Calculated properties

α-cristobalite SiO2(101) slab bearing 4.9 single silanols (≡Si-OH) per square nanometer of surface, band of the wag of CH2 bonded to two C (one mode per cell) at the reacting site after the step O-H* + Si(nPr)Cl3 → O-Si(nPr)Cl2* + HCl, computational cell 1.6 nm² in area
functional: GGA-PBEsol
remark: not checked against measurements; the product may have lower forms
infrared intensity (per cell, field normal to the surface): 0.2 km/mol

clean 2×1-reconstructed Si(001) surface, band of the antisymmetric deformation of CH3 bonded to Si (2 modes per cell) at the reacting site after the step SiH3CH3(g) → SiH2CH3* + H* (at neighbouring atoms of two dimers in one row (bare Ge and bare Ge)), computational cell 2.4 nm² in area
functional: r2SCAN+rVV10
remark: not checked against measurements; this method's intensities are noisy on Si and Ge, and weak ones by twofold or more; the product may have lower forms
infrared intensity (per cell, field normal to the surface): 0.0 km/mol

β-Si3N4(0001) functionalized with NH2 at 6.0/nm² and NH at 6.0/nm², band of the antisymmetric Si-N stretch of NH bonded to two Si (one mode per cell) at the reacting site before the step N-H* + MoCl5 → N-MoCl4* + HCl, computational cell 1.5 nm² in area
functional: rev-vdW-DF2
remark: not checked against measurements; less sure, as it couples to atoms that were held
infrared intensity (per cell, field normal to the surface): 2.7 km/mol